GaP, vacancy-Si pair (VGa–SiGa), charge -1, spin 1/2, about C1 symmetry, nucleus: P with 4 Ga at 2.36 to 2.38 Å, 3.84 Å from the atom with the most spin, the lower in isotropic coupling's size of 2 such / DD-PBE0 on HSE06 geometries (remark: the isotropic part lacks core polarization) / isotropic ³¹P hyperfine coupling a 33.3 MHz / axial ³¹P hyperfine coupling b (A∥ = a + 2b) 17.0 MHz